Formula  Symmetry  Method  Formation energy [eV per atom]  experimental value
sodalite-type Ca$_{4}$Al$_{6}$O$_{12}$S  I$\bar{4}$3m, no. 217  r2SCAN meta-GGA  -3.3  -
Ge5TeSe4  Cm  r2SCAN+rVV10  -0.1  -
monoclinic Cs$_{2}$Mg$_{3}$SnP$_{4}$  Cm, no. 8  HSE06 hybrid DFT  -0.6  -
tetragonal Ti$_{2}$VIn  P4/mmm, no. 123  GGA-PBEsol  -0.1  -
rhombohedral GeSb$_{2}$Se$_{4}$  R$\bar{3}$m, no. 166  r2SCAN+rVV10  -0.2  -
CsCo3O6  C2/m  r2SCAN meta-GGA  -1.4  -
trigonal Mg$_{2}$ZnO$_{3}$  P$\bar{3}$m1, no. 164  r2SCANh  -2.5  -
orthorhombic V$_{4}$Ge$_{2}$C  Pmma, no. 51  r2SCAN meta-GGA  -0.3  -
minrecordite (CaZn(CO$_{3}$)$_{2}$)  -  HSE06 hybrid DFT  -1.9  -
ilmenite-type ZnGeO$_{3}$  R$\bar{3}$, no. 148  r2SCAN meta-GGA  -1.8  -
orthorhombic Nb$_{2}$O$_{5}$  Cmcm, no. 63  HSE06 hybrid DFT  -2.7  Nb2O5 (phase not stated): formation enthalpy -1901 kJ/mol (298 K)
monoclinic HfTeO$_{5}$  Cc, no. 9  r2SCAN meta-GGA  -2.1  -
monoclinic MgSbO$_{2}$Cl  P2$_{1}$/m, no. 11  r2SCAN+rVV10  -2.0  -
Cs4InI5  R-3m  r2SCAN+rVV10  -1.5  -
PtS2  R-3m  r2SCAN+D4  -0.4  PtS2 (P-3m1): formation enthalpy -26 kcal/mol (298 K)
trigonal Hf$_{2}$TiN$_{3}$  P$\bar{3}$m1, no. 164  OFR2  -1.9  -
cubic TiMn$_{15}$Ni$_{16}$  Fm$\bar{3}$m, no. 225  r2SCAN meta-GGA  -0.3  -
trigonal Bi$_{4}$SnTe$_{7}$  P$\bar{3}$m1, no. 164  r2SCAN+rVV10  -0.3  formation enthalpy -255.8 kJ/mol, or -0.2209 eV/atom (298 K, EMF)
orthorhombic YInSe$_{3}$  Pnma, no. 62  HSE06 hybrid DFT  -1.3  -
Ca2Hf7O16  R-3  r2SCAN meta-GGA  -3.8  -
monoclinic LaSc$_{7}$In$_{8}$Se$_{16}$  C2/m, no. 12  r2SCAN meta-GGA  -1.4  -
rhombohedral Dy$_{6}$WO$_{12}$  R$\bar{3}$, no. 148  r2SCAN+rVV10  -3.7  Dy6WO12 (phase not stated): formation enthalpy -6543 kJ/mol (298 K)
orthorhombic La$_{3}$Ag$_{4}$Sn$_{4}$  Immm, no. 71  r2SCAN meta-GGA  -0.6  -
triclinic AuGe$_{15}$Te$_{8}$Se$_{8}$  P1, no. 1  r2SCAN meta-GGA  -0.1  -